According to Stillinger-Weber (force field), CdHgZn6Se8 (Cm) has a Θ_D (elastic) of 250.9 K.
According to r²SCAN+rVV10, Sc3BiS6 (P21/m) has an average volume per atom of 20.7 Å^3/atom.
At the r²SCAN+D3(BJ)-ATM level, a neutral Mg vacancy (6-fold site) in Mg3ZnSn2O8 (Imm2) (28-atom cell) shows a total spin magnetic moment of the cell of 2 Bohr magnetons and a maximum local spin moment of 0.471 Bohr magnetons.
According to PBEsol, a (11-20)-oriented HfCo2P2 surface (P-3m1) (12.7 Å film) has a WF of 4.54 eV.
At the r²SCAN level, the (010) surface of Pt5Ni (Cmmm) (5.8 Å film) shows a DOS near E_F (about ±0.2 eV) of 1.194 states/eV per atom, a spin polarisation of the electronic states near the Fermi level of -33.33 % and a maximum local spin moment of 1.138 Bohr magnetons.
According to r²SCAN+D3(BJ)-ATM, a (11-20)-oriented MgCdS2 surface (R3m) (6.1 Å film) has an IP of 6.23 eV.
According to r²SCAN+SOC, a silver-on-platinum substitution (site 3 of 4) in Mg2RuPt9 (P4/mmm) (1 in 18) has a DOS near E_F (about ±0.4 eV) of 0.847 states/eV per atom.
According to r²SCAN, NiAu2 (C2/m) has a magnetic moment of 0.19 Bohr magnetons per atom.
At the PBEsol level, the (001) surface of Ti8In (I4/mmm) (7.8 Å film) shows a WF of 3.94 eV.
According to mTASK, Be substituting for Mg (4-fold site) in Mg3BN3 (P4/mmm) (1 in 12) has a theoretical width of the largest electronic gap close to E_F of 1.786 eV and a theoretical gap between the highest occupied and lowest unoccupied levels of 1.786 eV.
At the TASK level, a germanium-on-nitrogen substitution (5-fold site) in Rb2N3I (P4/mbm) (1 in 12) shows a total spin magnetic moment of the cell of 1 Bohr magnetons and a maximum local spin moment of 0.313 Bohr magnetons.
According to HSE06, a neutral vacancy on the platinum sublattice (next to 1 Nb and 11 Pt) in NbPt8 (I4/mmm) (27-atom cell, Pt-rich) (remark: doubtful: it includes the strain energy of another functional's geometry) has a formation enthalpy of 1.64 eV.
According to r²SCAN, Hf2Zr2C (C2/m) has a Θ_D (elastic) of 324.8 K.
At the SG4 level, a (100)-oriented TaNbNi surface (Fddd) (7.5 Å film) (remark: doubtful: it includes the strain energy of another functional's geometry) shows a surface energy σ of 2.75 J/m².
According to r²SCAN+rVV10, the (001) surface of MgZrCo (Cmcm) (11.9 Å film) has a WF of 3.79 eV.
According to PBEsol, the (10-10) surface of MnCuGa (P-62m) (8.1 Å film) has a surface energy σ of 1.65 J/m².